Task: estimate the DFT-HSE06 result for Be on B's site next to Be on B's site in h-BN (P63/mmc) (at the measured lattice, charge -1, spin 1/2, about C2 symmetry, nucleus: B with 3 N at 1.42 to 1.45 Å, 3.13 Å from the atom with the most spin).
Answer: C$_{Q}$(¹¹B) 3.85 MHz, asymmetry parameter of the electric-field-gradient (EFG) tensor 0.25, local spin population from Voronoi analysis 0.003 electrons and net p-electron spin within the atom's projector augmented-wave sphere 0.002 electrons